First-principles data

compound & symmetry & case & theory & remark & A(¹³C) principal value (smallest in magnitude) [MHz] & ¹³C hyperfine tensor eigenvalue with the second-largest absolute value [MHz] & A(¹³C) principal value (largest in magnitude) [MHz] & core spin-polarisation contribution to the ¹³C Fermi contact term [MHz] \\
\hline
3C-SiC & F-43m & B on Si's site next to a vacancy of Si, 3C polytype, charge -1, spin 1, about Cs symmetry, nucleus: C with 3 Si at 1.84 to 1.85 Å, 3.4 Å from the atom with the most spin, mean of 2 alike & hybrid DFT (HSE06) & the ground state is unsure; may be spin-contaminated & 26.7 & 27.3 & 116 & -34.0 \\